Computed values

Calculations on Ir on Si's site in 3C-SiC in F-43m (charge +1, no free-carrier scattering) with PBEsol (partly with r2SCAN force constants) + T-matrix and Boltzmann transport (remark: the same calculation in r2SCAN missed its lab check on dopants that give free carriers; the defect's scattering is probably a little low; from a small supercell, whose images affect the defect strongly) yield a lattice thermal conductivity at 300 K (1e17 defects/cm³) of 478 W/(m K), a lattice thermal conductivity at 300 K (1e18 defects/cm³) of 450 W/(m K), a lattice thermal conductivity at 300 K (1e19 defects/cm³) of 351 W/(m K) and a lattice thermal conductivity at 300 K (1e20 defects/cm³) of 162 W/(m K).
With PBEsol (partly with r2SCAN force constants) + T-matrix and Boltzmann transport, we obtain for interstitial H in zinc-blende AlAs in F-43m (charge +1, no free-carrier scattering, 1e20 defects/cm³) (remark: the same calculation in r2SCAN missed its lab check on dopants that give free carriers; the defect's scattering is probably a little low; rough, as an atom is too loosely held to be harmonic) a lattice thermal conductivity at 300 K (with only the defect's force-constant change, as if it had no mass) of 20.5 W/(m K).
Calculations on an As atom occupying a Ga lattice site (As_{Ga}) in gallium nitride (1 × 10²⁰ neutral defects per cubic centimeter) with r2SCAN + T-matrix and Boltzmann transport (remark: this method missed its lab check) yield a lattice thermal conductivity at 300 K (perpendicular to c) of 119 W/(m K) and a lattice thermal conductivity at 300 K (along c) of 107 W/(m K).
With r2SCAN + T-matrix and Boltzmann transport, we obtain for a Ru atom occupying an Al lattice site (Ru_{Al}) in aluminum nitride (defects of charge +1 at 1×10²⁰ cm⁻³, no scattering by free electrons or holes, mean over crystal directions) (remark: this method missed its lab check on dopants that give free carriers; the defect's scattering is probably a little low) a lattice thermal conductivity at 300 K (with only the defect's force-constant change) of 209 W/(m K).
With r2SCAN + T-matrix and Boltzmann transport, we obtain for Ga at a substitutional site (Ga_{C}) in diamond (carbon) (charge state -1, free-carrier scattering neglected, defect concentration 1 × 10²⁰ cm⁻³) (remark: this method missed its lab check on dopants that give free carriers) a lattice thermal conductivity at 300 K (with only the defect's mass change) of 614 W/(m K) and a lattice thermal conductivity at 300 K (with only the defect's force-constant change) of 1090 W/(m K).
With HSE06 (partly with r2SCAN force constants) + T-matrix and Boltzmann transport, we obtain for F in an interstitial position (Fᵢ) in c-boron nitride (charge state -1, free-carrier scattering neglected, defect concentration 1 × 10²⁰ cm⁻³) (remark: the same calculation in r2SCAN missed its lab check on dopants that give free carriers; the defect's scattering is probably a little low) a lattice thermal conductivity at 300 K (free paths limited by boundaries to 20 nm) of 52.2 W/(m K), a lattice thermal conductivity at 300 K (free paths limited by boundaries to 100 nm) of 117 W/(m K) and a lattice thermal conductivity at 300 K (free paths limited by boundaries to 1000 nm) of 214 W/(m K).
Calculations on a Mg atom occupying a Si lattice site (Mg_{Si}) in beta-silicon nitride (charge state 0, 2 unpaired spins, defect concentration 1e20 cm⁻³, isotropic average) with HSE06 (partly with r2SCAN force constants) + T-matrix and Boltzmann transport (remark: the same calculation in r2SCAN missed its lab check; leaves out scattering by the defect's spin or reorientation; this method makes the pure crystal's conductivity far too high; the force constants are rough) yield a lattice thermal conductivity at 300 K (free paths limited by boundaries to 20 nm) of 15.9 W/(m K), a lattice thermal conductivity at 300 K (free paths limited by boundaries to 100 nm) of 27.9 W/(m K) and a lattice thermal conductivity at 300 K (free paths limited by boundaries to 1000 nm) of 45.1 W/(m K).
Calculations on a La atom occupying an Al lattice site (La_{Al}) in alpha-aluminum oxide (1 x 10^20 uncharged defects per cm³, lanthanum relaxed away from the ideal site, mean over crystal directions) with HSE06 (partly with r2SCAN force constants) + T-matrix and Boltzmann transport (remark: the same calculation in r2SCAN missed its lab check; may not be converged in the phonon mesh) yield a lattice thermal conductivity at 300 K (free paths limited by boundaries to 20 nm) of 10.0 W/(m K), a lattice thermal conductivity at 300 K (free paths limited by boundaries to 100 nm) of 14.9 W/(m K) and a lattice thermal conductivity at 300 K (free paths limited by boundaries to 1000 nm) of 20.7 W/(m K).